Calculated properties

Q: What does r2SCAN+D3(BJ) give for WMoSe2Te2 (P-6m2) (remark: doubtful)?
A: The hole effective mass (harmonic mean over directions) is 0.950 mₑ.

Q: What does r²SCAN give for Rb4Pd3Ni3S8 (C2, #5) (+1% biaxial strain in the (001) plane)?
A: The hole effective mass (harmonic mean over directions) is 2.622 mₑ, the total energy per atom referenced to zero strain is 0.569 meV atom⁻¹ and the mean in-plane stress (negative in compression) is 0.379 GPa.

Q: What does r²SCAN give for SbAlO3 (P4mm) (on the lattice of SbFeO3)?
A: The hole effective mass (harmonic mean over directions) is 0.569 mₑ.

Task: estimate the GGA-PBEsol result for AlAsO4 (P-421m) (remark: doubtful).
Answer: hole effective mass (harmonic mean over directions) 2.985 mₑ

Q: What does r2SCAN+rVV10 give for InAl2N3 (Cmc21) (-0.75% uniaxial strain along [001])?
A: The hole effective mass (harmonic mean over directions) is 0.768 mₑ.

Task: estimate the r2SCAN+rVV10 result for YSb3Te6 (R3m, #160).
Answer: hole effective mass (harmonic mean over directions) 0.088 mₑ

Task: estimate the GGA-PBEsol result for Hf3TiO8 (Immm) (+3% uniaxial strain along [100], other dimensions held).
Answer: hole effective mass (harmonic mean over directions) 1.905 mₑ and uniaxial stress (+ tensile, − compressive) 13.53 GPa

Task: estimate the GGA-PBEsol result for ZrTiO4 (Pc, #7) (on the lattice of HfZrO4) (remark: doubtful).
Answer: hole effective mass (harmonic mean over directions) 2.558 mₑ